DFT (PBEsol) predicts that CaZnGa4O8 in F-43m, No. 216 has an average electron effective mass of 0.24 m0.
optB88-vdW predicts that Rb4H4TeSSe2 in Cm, No. 8 has an average electron effective mass of 0.33 m0.
r2SCAN meta-GGA gives Cs2BaCa2Se4 in C2/m, No. 12 an average electron effective mass of 0.32 m0.
r2SCAN meta-GGA predicts that Ag3NbS3Se in R3m has an average electron effective mass of 1.33 m0.